compound, space group, functional, result
sodium copper zirconium sulfide NaCuZrS3, Pnma, r²SCAN, E_f -1.4 eV per atom
intermetallic CaNiRh, P4122, r²SCAN, magnetic moment per atom 0.0 μB/atom
Mg5SeS4, R3m, r2SCANh, V/N 18 Å^3/atom
magnesium palladium sulfide MgPd3S6, C2/m, rev-vdW-DF2, V/N 18 Å^3/atom